Simulation summary

c-Si, (B_Si–N_Si) defect complex, defect charge 0, point group C3v
functional: HSE06 at r2SCAN's lattice
mean bond length d_N–Si from the defect N to its 3 nearest Si atoms (64-atom host supercell, 1×1×1 k-mesh): 1.849 Å
mean bond length d_B–Si from the defect B to its 3 nearest Si atoms (64-atom host supercell, 1×1×1 k-mesh): 2.041 Å